r2SCAN+rVV10 run on GaSe glass (atomic ratio Ga:Se = 7:93) (remark: a learned potential made the glass) finished: density = 4.28 g/cm^3
r2SCAN+rVV10 run on InSiTeSe glass (atomic ratio In:Si:Te:Se = 14:29:38:19) (remark: a learned potential made the glass) finished: density = 4.45 g/cm^3
r2SCAN+rVV10 run on Zn–Al–Hf–In–O glass (34.6 at.% Zn, 5.1 at.% Al, 4.1 at.% Hf, 2.3 at.% In and 53.9 at.% O) (remark: a learned potential made the glass) finished: density = 5.791 g/cm^3, E = 99.041 GPa, cation coordination number (mean) = 4.409, average bond distance = 1.987 Å, formation energy per atom (E_form) = -2.026 eV per atom
a learned potential run on GeSiAsSe glass (atomic ratio Ge:Si:As:Se = 33:8:14:45) finished: density = 4.333 g/cm^3, number density of atoms = 36.124 atoms/nm³, average coordination = 2.970
r2SCAN+rVV10 run on amorphous Ge39Se53S8 (remark: a learned potential made the glass) finished: density = 4.263 g/cm^3, E = 21.788 GPa, mean coordination number ⟨r⟩ = 2.747, average bond distance = 2.386 Å, formation energy per atom (E_form) = -0.192 eV per atom
r2SCAN meta-GGA run on non-crystalline WNbB (atomic ratio W:Nb:B = 57:12:31) (remark: a learned potential made the glass) finished: density = 14.8 g/cm^3
r2SCAN+rVV10 run on GeSbSe glass (atomic ratio Ge:Sb:Se = 41:25:34) (remark: a learned potential made the glass) finished: density = 5.250 g/cm^3, E = 35.468 GPa, mean coordination number ⟨r⟩ = 3.117, average bond distance = 2.577 Å, formation energy per atom (E_form) = -0.023 eV per atom
r2SCAN+rVV10 run on amorphous Hf38Al34Si28 oxide (remark: a learned potential made the glass) finished: density = 5.404 g/cm^3, E = 110.971 GPa, cation coordination number (mean) = 4.995, average bond distance = 1.902 Å, formation energy per atom (E_form) = -3.310 eV per atom
r2SCAN+rVV10 run on Ta–Y–O glass (17.2 at.% Ta, 15.9 at.% Y and 66.9 at.% O) (remark: a learned potential made the glass) finished: density = 6.966 g/cm^3, E = 106.091 GPa, cation coordination number (mean) = 6.358, average bond distance = 2.158 Å, formation energy per atom (E_form) = -3.449 eV per atom
r2SCAN meta-GGA run on amorphous Zr80B20 (remark: a learned potential made the glass) finished: density = 6.299 g/cm^3, mean coordination number ⟨r⟩ = 11.723, average bond distance = 3.024 Å, formation energy per atom (E_form) = -0.091 eV per atom
r2SCAN+rVV10 run on In–W–O glass (30.7 at.% In, 5.8 at.% W and 63.5 at.% O) (remark: a learned potential made the glass) finished: density = 7.014 g/cm^3, E = 95.434 GPa, cation coordination number (mean) = 5.728, average bond distance = 2.120 Å, formation energy per atom (E_form) = -1.894 eV per atom
r2SCAN+rVV10 run on amorphous Ti49Ge34Al17 oxide (remark: a learned potential made the glass) finished: density = 3.86 g/cm^3
r2SCAN+rVV10 run on Si4N2O5 glass (remark: a learned potential made the glass; the cells have voids) finished: density = 2.46 g/cm^3
r2SCAN+rVV10 run on AsTeSe glass (atomic ratio As:Te:Se = 31:53:16) (remark: a learned potential made the glass) finished: density = 5.300 g/cm^3, E = 18.709 GPa, mean coordination number ⟨r⟩ = 2.433, average bond distance = 2.649 Å, formation energy per atom (E_form) = 0.086 eV per atom
r2SCAN+rVV10 run on Zn–Sn–In–W–O glass (13.5 at.% Zn, 11.6 at.% Sn, 7.5 at.% In, 4.9 at.% W and 62.5 at.% O) (remark: a learned potential made the glass) finished: density = 6.53 g/cm^3
r2SCAN+rVV10 run on Si–Y–O–N glass (30.2 at.% Si, 10.6 at.% Y, 24.9 at.% O and 34.3 at.% N) (remark: a learned potential made the glass) finished: density = 3.527 g/cm^3, E = 145.044 GPa, cation coordination number (mean) = 4.534, average bond distance = 1.932 Å, formation energy per atom (E_form) = -2.042 eV per atom